Computed values

Q: What does PBEsol give for the (110) surface plane of Bi2 Mg1 Sr2 (#36) (t$_{film}$ = 4.7 Å)?
A: The CBM depth below vacuum is 2.78 eV.